At the DD-PBE0 on HSE06 geometries level, the germanium–vacancy complex (GeAl–VO) in α-aluminum oxide in No. 167 (charge 0, spin 1/2, about C1 symmetry, nucleus: Al with 5 O at 1.82 to 1.98 Å, 3.18 Å from the atom with the most spin) shows a quadrupole coupling eQVzz/h of ²⁷Al of 3.96 MHz and a net spin on the atom (in its Voronoi cell) of 0.107 electrons.

According to DD-PBE0 on HSE06 geometries, antisite aluminum on the nitrogen sublattice (AlN) in AlN (aluminum nitride) (charge +1, spin 3/2, about C3v symmetry, nucleus: Al with 4 Al at 2.37 to 2.39 Å, part of the defect and with the most spin) has a quadrupole coupling eQVzz/h of ²⁷Al of -3.98 MHz and a net spin on the atom (in its Voronoi cell) of 1.173 electrons.